Calculated properties

[binary-encounter-Bethe (BEB) theory on Hartree-Fock orbitals with an ωB97M-V threshold] gaseous BiF5, name: bismuth pentafluoride (remark: not checked against measurements): electron-impact total ionization cross section (TICS) at 20 eV = 0.354 Å², electron-impact total ionization cross section (TICS) at 30 eV = 2.64 Å², electron-impact total ionization cross section (TICS) at 50 eV = 5.39 Å², electron-impact total ionization cross section (TICS) at 70 eV = 6.68 Å², electron-impact total ionization cross section (TICS) at 100 eV = 7.37 Å², electron-impact total ionization cross section (TICS) at 200 eV = 6.97 Å²